According to HSE06, substitutional Cu on the Hf site in monoclinic HfO2 (total spin moment of 2 μB in the -1 charge state and 1 μB in the -2 charge state, with a metastable structure in the -2 charge state) (remark: the spin is unsure; such values missed their lab check) has a FWHM at 0 K of the luminescence from electron capture by a centre of charge -1 of 0.53 eV.

According to HISS, interstitial Ni in 4H-SiC in P63mc (net spin 1 μB at charge +1 and 0 μB at charge 0) (remark: such values missed their lab check) has a FWHM at 0 K of the luminescence from electron capture by a centre of charge +1 of 0.39 eV.

At the DD-r²SCAN level, substitutional Al on the Si site in alpha-quartz O2Si in #154 (total magnetic moment 2 μB for q = +1 and 1 μB for q = 0) (remark: such values missed their lab check) shows a FWHM at 0 K of the luminescence from electron capture by a centre of charge +1 of 0.78 eV.

According to HISS, Zn on Si's site in beta-Si3N4 in P63/m (net spin 1 μB at charge -1 and 0 μB at charge -2) (remark: such values missed their lab check) has a FWHM at 0 K of the luminescence from electron capture by a centre of charge -1 of 0.67 eV and an emission bandwidth at 0 K for hole capture by a center of charge -2 of 0.61 eV.

At the r2SCAN level, substitutional Ga neighboring substitutional Pt in Si (total magnetic moment 1 μB for q = 0 and 0 μB for q = -1) (remark: the spin is unsure; such values missed their lab check) shows an emission bandwidth at 0 K for hole capture by a center of charge -1 of 0.10 eV.

According to DD-r²SCAN, Li on Ga's site next to a vacancy of N in wurtzite GaN in P63mc (net spin 1 μB at charge 0 and 0 μB at charge -1, in a metastable form at charge -1) (remark: one charge is never the lowest (negative U); such values missed their lab check) has a FWHM at 0 K of the luminescence from electron capture by a centre of charge 0 of 0.43 eV and an emission bandwidth at 0 K for hole capture by a center of charge -1 of 0.39 eV.